Calculated properties

Compound	Space group	Functional	Bulk elastic modulus [GPa]
Te4Se5	P1	SevenNet-l3i5+D3(BJ) (machine-learned potential)	26